First-principles data

- complex formed between SiCl3(CH2CH2CH3) and HOSiH2OSiH2OH in the gas phase before they react to yield SiCl2(CH2CH2CH3)(OSiH2OSiH2OH) and HCl, singlet; path: proton relay through the neighboring OH; second reactant: a molecular model of a pair of neighbouring silanols; surface modeled: silica: ωB97X-D3(BJ) entropy difference ΔS vs. free reactants (298 K, 1 bar) -175.8 J/(mol K), Hirshfeld charge of the first reactant fragment 0.07 e
- product complex of the gas-phase silylation Ni(CH2CHCH2)Cp + Si2H6 → Ni(SiH3)Cp + SiH3CH2CHCH2, in the singlet electronic state: ωB97X-D3(BJ) entropy difference ΔS vs. free reactants (298 K, 1 bar) -172.1 J/(mol K), length of the extra carbon-silicon bond connecting the two reaction partners 2.88 angstrom, C-Si Mayer bond order (extra bond between the reactants) 0.13, Hirshfeld charge of the first reactant fragment 0.02 e
- product complex of the gas-phase ligand exchange Mo(N(CH3)2)4 + SiH2Cl2 → Mo(N(CH3)2)3Cl + SiH2ClN(CH3)2, in the singlet electronic state: ωB97X-D3(BJ) entropy difference ΔS vs. free reactants (298 K, 1 bar) -215.7 J/(mol K), length of the extra nitrogen-silicon bond connecting the two reaction partners 2.01 angstrom, N-Si Mayer bond order (extra bond between the reactants) 0.52, Hirshfeld charge of the first reactant fragment 0.43 e
- product complex of the gas-phase reaction Hf(CH3O)3Cp + Si(OH)(CH3)(OSiH3)2 → Hf(OSi(CH3)(OSiH3)2)(CH3O)2Cp + CH3OH, singlet; second reactant: a molecular model of a silanol beside a methyl; surface modeled: a low-k organosilicate: ωB97X-D3(BJ) entropy difference ΔS vs. free reactants (298 K, 1 bar) -259.7 J/(mol K), Hirshfeld charge of the first reactant fragment 0.20 e
- reactant complex of the gas-phase oxidative addition Ru(chd)(CO)2 + HCl → RuH(chd)Cl(CO)2, singlet; chd: 1,3-cyclohexadiene: ωB97X-D3(BJ) entropy difference ΔS vs. free reactants (298 K, 1 bar) -130.8 J/(mol K), Hirshfeld charge of the first reactant fragment -0.16 e
- Nb(C2H5)I4···Zn(C2H5)I product complex formed by gas-phase ligand exchange between NbI5 and Zn(C2H5)2, in the singlet electronic state: ωB97X-D3(BJ) entropy difference ΔS vs. free reactants (298 K, 1 bar) -178.6 J/(mol K), length of the shorter additional bond between the reactants (Nb-H) 2.32 angstrom, MBO(Nb–H) for the shorter additional inter-reactant bond 0.15, Nb–H bond length for the longer additional bond between the two reactants 2.34 angstrom, Mayer BO (Nb-H, longer additional reactant–reactant bond) 0.15, length of the shorter additional bond between the reactants (I-Zn) 2.70 angstrom
- intermediate of the gas-phase reaction Al(CH3CH(CH3)O)(CH3)2 + cyclo[OSiH2OSiH2OSiH2OSiH2] → Al(OSiH2OSiH2OSiH2OSiH2OCH(CH3)2)(CH3)2, singlet, with both the old and the new bonds; second reactant: a molecular model of a siloxane ring of four Si; surface modeled: silica: ωB97X-D3(BJ) entropy difference ΔS vs. free reactants (298 K, 1 bar) -217.8 J/(mol K), Hirshfeld charge of the first reactant fragment 0.06 e
- reactant complex for gas-phase oxidative addition of HCl to Co(CO)2(NO) to give CoHCl(CO)2(NO), in the singlet electronic state: ωB97X-D3(BJ) (remark: spin-contaminated) entropy difference ΔS vs. free reactants (298 K, 1 bar) -119.2 J/(mol K), Hirshfeld charge of the first reactant fragment -0.16 e, magnitude of the net spin population on the first reactant's atoms 0.02
- an intermediate of the gas-phase insertion RhCl(CO)2 + SiH2 → Rh(SiH2Cl)(CO)2, singlet, with both the old and the new bonds, off the path: ωB97X-D3(BJ) entropy difference ΔS vs. free reactants (298 K, 1 bar) -157.6 J/(mol K), length of the extra rhodium-hydrogen bond connecting the two reaction partners 1.72 angstrom, Rh-H Mayer bond order (extra bond between the reactants) 0.41, Hirshfeld charge of the first reactant fragment 0.09 e
- reactant complex of the gas-phase reaction Hf(CH3O)3Cp + HOSiH2OSiH2OH → Hf(OSiH2OSiH2OH)(CH3O)3 + CpH, singlet; path: direct proton transfer from the second OH; second reactant: a molecular model of a pair of neighbouring silanols; surface modeled: silica: ωB97X-D3(BJ) entropy difference ΔS vs. free reactants (298 K, 1 bar) -265.9 J/(mol K), length of the extra hafnium-oxygen bond connecting the two reaction partners 2.31 angstrom, Hf-O Mayer bond order (extra bond between the reactants) 0.38, length of the extra oxygen-silicon bond connecting the two reaction partners 1.93 angstrom, O-Si Mayer bond order (extra bond between the reactants) 0.54, Hirshfeld charge of the first reactant fragment 0.00 e
- the product complex of the gas-phase ligand exchange Pt(acac)2 + Zn(C2H5)2 → Pt(C2H5)(acac) + Zn(C2H5)(acac), singlet; acac: acetylacetonate: ωB97X-D3(BJ) entropy difference ΔS vs. free reactants (298 K, 1 bar) -182.9 J/(mol K), length of the extra oxygen-zinc bond connecting the two reaction partners 2.17 angstrom, O-Zn Mayer bond order (extra bond between the reactants) 0.21, Hirshfeld charge of the first reactant fragment 0.02 e
- reactant complex of the gas-phase ligand exchange Pt(MeCp)(CH3)3 + AlI3 → Pt(MeCp)(CH3)2I + Al(CH3)I2, in the singlet electronic state: ωB97X-D3(BJ) entropy difference ΔS vs. free reactants (298 K, 1 bar) -208.7 J/(mol K), length of the extra platinum-iodine bond connecting the two reaction partners 2.81 angstrom, Pt-I Mayer bond order (extra bond between the reactants) 0.37, length of the extra carbon-aluminum bond connecting the two reaction partners 2.00 angstrom, C-Al Mayer bond order (extra bond between the reactants) 0.84, Hirshfeld charge of the first reactant fragment 0.07 e
- reactant complex of the gas-phase ligand exchange Ni(CH2CHCH2)Cp + AlCl3 → Ni(CH2CHCH2)Cl + AlCpCl2, in the singlet electronic state: ωB97X-D3(BJ) (remark: spin-contaminated) entropy difference ΔS vs. free reactants (298 K, 1 bar) -169.9 J/(mol K), length of the extra carbon-aluminum bond connecting the two reaction partners 1.98 angstrom, C-Al Mayer bond order (extra bond between the reactants) 0.87, Hirshfeld charge of the first reactant fragment 0.24 e, magnitude of the net spin population on the first reactant's atoms 0.01
- precomplex for the vapor-phase addition of MoO2Br2 to cyclic OSiH2OSiH2 forming MoO2(OSiH2OSiH2Br)Br, singlet; second reactant: a molecular model of a siloxane ring of two Si; surface modeled: silica: ωB97X-D3(BJ) entropy difference ΔS vs. free reactants (298 K, 1 bar) -161.8 J/(mol K), length of the extra bromine-silicon bond connecting the two reaction partners 3.04 angstrom, Br-Si Mayer bond order (extra bond between the reactants) 0.15, Hirshfeld charge of the first reactant fragment -0.02 e
- the product complex of the gas-phase ligand exchange MoI4 + Al(CH3)3 → Mo(CH3)I3 + Al(CH3)2I, triplet: ωB97X-D3(BJ) entropy difference ΔS vs. free reactants (298 K, 1 bar) -161.5 J/(mol K), length of the extra iodine-aluminum bond connecting the two reaction partners 2.67 angstrom, I-Al Mayer bond order (extra bond between the reactants) 0.53, Hirshfeld charge of the first reactant fragment 0.06 e, total spin population on the atoms of the first reactant 1.97
- intermediate of the gas-phase silylation Ru(EtCp)2 + SiH4 → Ru(EtCp)(SiH3) + EtCpH, singlet, whose only reacting bonds are the old Ru-C and the new Ru-Si; EtCpH: 1-ethylcyclopentadiene: ωB97X-D3(BJ) entropy difference ΔS vs. free reactants (298 K, 1 bar) -138.6 J/(mol K), length of the extra ruthenium-hydrogen bond connecting the two reaction partners 1.58 angstrom, Ru-H Mayer bond order (extra bond between the reactants) 0.74, Hirshfeld charge of the first reactant fragment 0.23 e